Computed values

Q: What does PBE+D3(BJ) give for orthorhombic ordered Mg<sub>0.75</sub>Zn<sub>0.25</sub>O in #65?
A: The average volume per atom is 9.6 A^3/atom.

Task: estimate the PBE+D3(BJ) result for trigonal NbWMo<sub>2</sub>S<sub>8</sub> in #156 ((0001)-plane biaxial strain: +1%).
Answer: out-of-plane strain ε<sub>⊥</sub> for the (0001) orientation -0.286 %